DFT results

Within r2SCAN, an O atom (bonded to 1 In, 1 Ga and 1 Zn; 3.21 Å from the defect) at interstitial H (charge +1; as a hydroxyl; nearest metals In at 2.6 Å, In at 2.6 Å, Zn at 2.8 Å, Ga at 3.0 Å and Ga at 3.0 Å) in amorphous InGaZnO4 of low density (5.53 g/cm³) (remark: not checked against measurements; a learned potential made the glass; without the cell's charged background, about 0.2 eV higher per unit of positive charge; with the core hole its sign may differ) is found to have an initial-state O 1s core-level binding energy shift relative to the O average in the defect-free film of -0.14 eV and an O 1s binding energy shift in the initial-state approximation, relative to the same atom without the defect of 0.13 eV.